| formula | system | functional | remark | log10 of the uptake selectivity for Mo(110) over SiOCH (ratio of rates) at 250 °C | log10 of the uptake selectivity for Mo(110) over SiOCH (ratio of rates) at 400 °C | log10 of the uptake selectivity for Mo(110) over SiOCH (ratio of rates) at 550 °C |
|---|---|---|---|---|---|---|
| bare Mo(110) against SiOCH (modelled by methylated amorphous SiO2 with 2.8 Si-CH3 and 1.4 OH per nm²) | initial uptake of MoCl5 after the inhibitor bis(dimethylamino)dimethylsilane (100 Pa; a layer with a one-molecule gap in each cell wherever it stays, which leaves SiOCH with none), precursor at 10 Pa | transition-state theory on r2SCAN+rVV10 (no better than guessing on published processes) | this method missed its lab check on sticking probabilities; first steps on ideal surfaces, not a film's selectivity; one patch of a glass that a learned potential made; the slab may have a lower form; this approach missed its lab check on selectivity; uptake on Mo(110) is rough | 3.3 | 3.7 | 3.9 |